DFT results

bixbyite yttria, point defect Pdᵢ
functional: r²SCAN with HSE06 band edges
remark: a lower state may be missing; less sure for a partly filled d or f shell; an unsure finite-size correction; the host's gap may be too narrow
transition level above valence band (+4/+3): 0.80 eV
transition level below conduction band (+4/+3): 4.86 eV
transition level above valence band (+3/+2): 1.18 eV
transition level below conduction band (+3/+2): 4.47 eV

alpha-silicon nitride, point defect Pd_Si, substitutional on Wyckoff letter c (multiplicity 6), nitrogen coordination number 4, mean neighbour distance 1.74 Å
functional: DD-RSH-CAM
remark: less sure for a partly filled d or f shell
transition level above valence band (+1/0): 1.14 eV
transition level below conduction band (+1/0): 6.11 eV
transition level above valence band (0/-1): 2.34 eV
transition level below conduction band (0/-1): 4.91 eV
transition level above valence band (-1/-2): 3.60 eV
transition level below conduction band (-1/-2): 3.65 eV

4H-silicon carbide in No. 186, point defect Nb_C, Wyckoff 2a site, 4-fold coordinated by Si, mean neighbour distance 1.89 Å
functional: HSE06
remark: less sure for a partly filled d or f shell; a charge may not be stable; the host's gap may be too narrow
transition level above valence band (+3/+2): 0.26 eV
transition level below conduction band (+3/+2): 2.88 eV
transition level above valence band (+1/0): 2.49 eV
transition level below conduction band (+1/0): 0.65 eV
transition level above valence band (0/-1): 2.64 eV
transition level below conduction band (0/-1): 0.50 eV

an extra Cu atom in amorphous Si3N4, mean over cells' lowest sites
functional: r²SCAN+rVV10 on r²SCAN geometries
remark: not checked against measurements; a learned potential made the glass; the guest binds to a flaw of the glass in some cells; inside a band
transition level above valence band (+2/+1): -0.09 eV

β-Ga2O3 in C2/m, interstitial C, in its lowest form at each charge
functional: r2SCAN
remark: not checked against measurements
transition level above valence band (+2/0): 2.46 eV
pressure coefficient of the transition level's height above the valence band (+2/0): 6 meV/GPa
pressure coefficient of the transition level's depth below the conduction band (+2/0): 39 meV/GPa

alpha-quartz GeO2 in P3121, interstitial Cu
functional: r²SCAN with HSE06 band edges
remark: a lower state may be missing; less sure for a partly filled d or f shell; an unsure finite-size correction; the host's gap may be too narrow
transition level above valence band (+2/+1): 1.98 eV
transition level below conduction band (+2/+1): 3.51 eV

gallium(III) phosphide, N_P–V_P complex, most stable geometry for each charge state
functional: HSE06
remark: not checked against measurements
transition level above valence band (+3/+1): 0.23 eV
pressure coefficient of the transition level's height above the valence band (+3/+1): -85 meV/GPa
pressure coefficient of the transition level's depth below the conduction band (+3/+1): 65 meV/GPa

C on N's site in free-standing monolayer h-BN
functional: r²SCAN+rVV10
remark: such values missed their lab check
transition level above valence band (0/-1): 2.56 eV
transition level relative to the vacuum level (0/-1): -3.49 eV